DFT results

Q: What does r2SCAN+rVV10//rev-vdW-DF2 give for the reaction Si2H6* → SiH3SiH2* + H* on Si-terminated MnP-type RhSi(011) (axes b < a < c) precovered with 4.4 CH2CHCH2 per nm² (periodic surface cell of 1.58 square nanometres) (remark: not checked against measurements; an adsorbed state may be short-lived; the layer rearranges into a higher form than its reference, and a lower one may exist)?
A: The ΔEr (each adsorbed species calculated separately) is -1.25 eV.

Q: What does r2SCAN on HSE06 geometries give for a fluorine atom occupying an oxygen lattice site paired with a silicon atom occupying a hafnium lattice site in monoclinic HfO2 [No. 14] (charge 0, spin 1/2, on the O site with 3 Hf at a mean 2.08 Å, about C1 symmetry, nucleus: O with 3 Hf at 2.09 to 2.16 Å, 2.49 Å from the atom with the most spin)?
A: The N↑ − N↓ in the atom's Voronoi cell is 0.042 electrons.

Task: estimate the DFT-r2SCAN result for an O atom (bonded to 1 Ga and 3 Zn; to 1 Ga and 2 Zn without the defect; 2.69 Å from the defect) at interstitial H (charge -1; as H on metal; nearest metals Zn at 1.9 Å, In at 1.9 Å, Zn at 2.2 Å, Zn at 2.5 Å and Zn at 3.2 Å) in a-InGaZnO (In:Ga:Zn = 1:1:4) (remark: such values missed their lab check; a learned potential made the glass; usually not the lowest form at this charge; includes a lasting rearrangement of the glass).
Answer: ¹⁷O quadrupole coupling constant (C_Q) 3.71 MHz and electric field gradient asymmetry parameter 0.26

Task: estimate the r2SCAN+rVV10 result for clean 4H-SiC(11-20) after uptake of 7.5 HBr/nm² (in-plane supercell area: 1.07 nm2).
Answer: initial-state mean Bader charge of the surface carbon atoms that go on to bond 1 added H -2.76 e, mean net atomic charge (Bader) after modification, surface C with 1 added H neighbours -2.27 e, dbb(C–Si), mean over intact back bonds, before modification, surface C bonded to 1 added H 1.793 angstrom and mean interatomic distance along intact C–Si back bonds in the modified surface, for surface C binding 1 added H 1.847 angstrom